- heavily tellurium-doped 3C-SiC (F-43m) with 0.926% silicon-site substitution (4.5×10²⁰ cm⁻³), neutral dopants in a periodic supercell, lattice constants fixed at the undoped r2SCAN values, -43m site symmetry: r2SCAN meta-GGA (remark: not checked against measurements) mean nearest-neighbour distance of tellurium 2.051 Å, shift of Te away from its nominal lattice site 0.00 Å, mean radius R_1 of the replaced atom's first coordination shell in the dopant-free host 1.887 Å